Computed values

V7Pt (I4/mmm) | PBEsol | electronic density of states near the Fermi level (within about 0.2 eV): 0.718 states/eV per atom | VRH shear modulus G: 85.49 GPa | Young's modulus E in the Hill approximation: 227.2 GPa | elastic tensor component C11: 322.8 GPa | elastic tensor component C12: 189.7 GPa | elastic tensor component C13: 150.0 GPa
Y₄As₃Te (P6₃/mmc), neutral As-site vacancy (V_As) (site 2 of 2), 48-atom supercell, referenced to the pure elements | PET-OMat-S (machine-learned potential) | defect formation energy: 3.85 eV
Li₃Tl₂Br₅ (C2/m), (010) surface plane, slab thickness = 8.3 Å | HSE06 | surface energy per unit area: 0.14 J m⁻²
GeSb₂S₄ (R3m), Cl incorporated on the S sublattice (Cl_S) (site 1 of 4), biaxial ε∥ = -0.8% on (0001), 6.25% Cl | rev-vdW-DF2 | cell parameter a: 3.833 angstrom | lattice parameter c: 39.94 angstrom | doped-site bond distance d_avg, averaged over the 3 nearest neighbours: 2.781 angstrom | volumetric strain based on volume per atom: 4.755 %
Cu₂HfSe₃ (C2/m), (110) surface plane, slab thickness = 7.5 Å | HLE16 | E_vac − E_VBM: 6.83 eV
Rb₂VBr₆ (Fm3̄m), neutral He interstitial (Heᵢ), calculated in a cell of 36 atoms | PBEsol | electronic density of states near the Fermi level (within about 0.4 eV): 0.431 states/eV per atom | spin polarisation in the vicinity of the Fermi level: 97.02 % | cell spin magnetic moment: 4 μ_B | maximum atom-resolved spin moment: 1.069 μ_B
tellurium (Pm3̄m), (001) surface plane, slab thickness = 9.5 Å | HSE06 | electronic density of states near the Fermi level (within about 0.2 eV): 0.541 states/eV per atom
CaLaNi₄In₂ (Pmm2), neutral La on the In site (La_In) (site 1 of 2), 32-atom supercell, referenced to the pure elements | r2SCAN | defect formation energy: 1.09 eV
Fe3B2 (P4/mbm), (101) surface, 3.8 Å film | PBEsol | net magnetization: 1.15 μ_B/atom
Mg3Au4Sn (Im-3m) | r2SCAN | cell parameter a: 6.653 angstrom
Sr₆HfO₈ (Fm3̄m) | HSE06 | calculated largest energy gap near the Fermi level: 5.269 eV | calculated occupied-unoccupied gap: 5.269 eV
CoNiCuAl2 (P3m1), neutral Co interstitial, 30-atom cell | r2SCAN | electronic density of states near the Fermi level (within about 0.4 eV): 0.580 states/eV per atom
ordered Zr₀.₅Ti₁.₅N (Amm2), (010) surface plane, slab thickness = 6.9 Å | MACE-MPA-0 (machine-learned potential) | surface energy per unit area: 2.03 J m⁻²
InSnBr3 (R-3) | HSE06 | calculated min. direct gap: 2.642 eV | direction-averaged hole mass mh (harmonic mean): 0.546 m_e
Hf₃Se (Cmcm) | r2SCAN+SOC | electronic density of states near the Fermi level (within about 0.2 eV): 0.576 states/eV per atom
Sc₈P₃S₄ (C2/m), neutral S-site vacancy (V_S) (site 3 of 3), 30-atom supercell, referenced to the pure elements | r2SCAN | defect formation energy: 4.68 eV
Cs5CuAs2 (R-3m), (10-10) surface, 5.3 Å film | PBEsol | vacuum work function: 1.52 eV
Co2Pt (C2/m), (100) surface, 7.7 Å film | HSEsol (remark: doubtful: it includes the strain energy of another functional's geometry) | surface energy per unit area: 2.13 J m⁻²
FeCoAl₂ (Fm3̄m), (110) surface plane, slab thickness = 4.0 Å | r2SCAN (remark: doubtful) | vacuum work function: 4.49 eV
CrAlF₆ (P3̄1c), Hg incorporated on the Al sublattice (Hg_Al), 1-in-6 replacement | LDA (remark: doubtful: it includes the strain energy of another functional's geometry) | substitution energy: 9.59 eV
In₂HfSe₃ (P2₁/m), Pb incorporated on the In sublattice (Pb_In) (6-fold site), 1-in-8 replacement | rVV10 | substitution energy: 0.52 eV
V6Mo (R-3), (11-20) surface, 5.6 Å film | PBEsol | electronic density of states near the Fermi level (within about 0.2 eV): 1.611 states/eV per atom
Sr₃Sn₄Sb (I4/mcm) | AM05 | electronic density of states near the Fermi level (within about 0.4 eV): 0.499 states/eV per atom
MgZnSe2 (P3m1), Sb substituting for Se (site 6 of 6), 5.56% Sb | LDA | cell spin magnetic moment: 0.970 μ_B | maximum atom-resolved spin moment: 0.492 μ_B